DFT results

Q: What does optB88-vdW give for bismuth replacing antimony (BiSb) in pyrochlore Ca2Sb2O7 (1-in-8 replacement) (remark: doubtful: it includes the strain energy of another functional's geometry)?
A: The ΔE_sub is 2.57 eV.

Task: estimate the HSE06 result for a (110) slab of WTiO4 (No. 26) (3.6 Å slab).
Answer: calculated smallest direct gap 1.476 eV

Q: What does r2SCAN give for a (001) slab of Sc3BiTe2 (No. 71) (6.2 Å slab)?
A: The mean nearest-neighbor separation is 2.893 angstrom, the height difference between the highest and lowest nuclei in the film is 4.368 angstrom and the minimum atomic pair distance r_min is 2.812 angstrom.

Task: estimate the BLYP+D3 result for Al5P4Sb (I-4).
Answer: directionally averaged hole effective mass (harmonic mean) 0.344 m0

Q: What does PET-MAD-S 1.6 (machine-learned potential) give for Ca2Pt2Pd2P3 (No. 119)?
A: The ΔEf is -1.06 eV per atom.

Task: estimate the HSE06 result for a neutral missing sulfur atom (VS) (site 2 of 3) in Pb6S5Te (No. 12) (36-atom supercell, referenced to the pure elements) (remark: doubtful: it includes the strain energy of another functional's geometry).
Answer: ΔEf 2.29 eV

Q: What does PBEsol give for a (110)-cut slab of Ga2NP (slab thickness of about 9 Å, indexed in the ordered cell, P atoms nearest the surface replaced with Sb)?
A: The EA is 3.82 eV.

Task: estimate the HSE06 result for the (010) surface of Cd5S3SeTe (Imm2) (8.5 Å film).
Answer: γ_surf 0.31 J/m2

Q: What does vdW-DF3-opt2 give for iridium replacing platinum (IrPt) in fluorite-type PtAl2 (1-in-8 replacement)?
A: The ΔE_sub is 0.56 eV.

Q: What does OFR2 give for HgSnS (No. 156) (remark: doubtful: the gap is so narrow that the bands may be inverted)?
A: The directionally averaged hole effective mass (harmonic mean) is 0.449 m0.

Task: estimate the PBEsol result for ordered Mg0.25Zn0.75Se0.5Te0.5 (No. 35).
Answer: ΔEf -0.62 eV per atom

Q: What does r2SCAN give for YNbSn (No. 129)?
A: The a is 4.220 angstrom, the c lattice constant is 8.091 angstrom, the ρ_calc is 6.926 g/cc, the mean nearest-neighbor separation is 2.984 angstrom and the minimum atomic pair distance r_min is 2.939 angstrom.

Task: estimate the LDA result for BeCd3Te4 (No. 215).
Answer: calculated largest gap near EF 0.992 eV and calculated energy gap between occupied and unoccupied states 0.992 eV

Task: estimate the r²SCAN+rVV10 result for a (0001) slab of TiZn6 (No. 166) (20.7 Å slab).
Answer: calculated Eg 0.00 eV

Task: estimate the HSE06 result for a (010) slab of ordered Mg0.25Zn0.75Se0.25Te0.75 (No. 8) (4.3 Å slab).
Answer: calculated smallest direct gap 3.579 eV

Task: estimate the HISS result for zirconium replacing uranium (ZrU) in C15 UIr2 (1-in-8 replacement) (remark: doubtful).
Answer: total spin moment ms of the cell 16.02 Bohr magnetons

Q: What does PBEsol give for ordered Mg2RuAl0.25In0.75 (No. 44)?
A: The V/N is 18.7 Å3/atom.

Q: What does optB88-vdW give for zirconium replacing scandium (Zr(Sc)) (14-fold site) in Sc3VRu4 (No. 123) (1-in-12 replacement) (remark: doubtful: it includes the strain energy of another functional's geometry)?
A: The ΔE_sub is -0.16 eV.

Q: What does PET-OMAD-S (machine-learned potential) give for the (10-10) surface of CaCu2Si (P63/mmc) (3.5 Å film)?
A: The γ_surf is 1.45 J/m2.

Q: What does HSE06 give for Ag4Cu (No. 87)?
A: The calculated Eg is 0.00 eV.

Q: What does SOGGA give for SrNiRuGe2 (No. 22)?
A: The average DOS within approximately ±0.4 eV of the Fermi level is 0.453 states/eV per atom.

Task: estimate the r2SCAN result for nickel replacing zinc (NiZn) (site 1 of 4) in Ti3NbZn8 (No. 156) (1-in-24 replacement).
Answer: ΔE_sub -0.05 eV

Q: What does PET-OMat-S (machine-learned potential) give for Hf4Ta4Ga3Si (No. 3)?
A: The incompressibility is 150 GPa.

Q: What does PBEsol give for AgNbS3 (No. 63)?
A: The average DOS within approximately ±0.4 eV of the Fermi level is 0.115 states/eV per atom.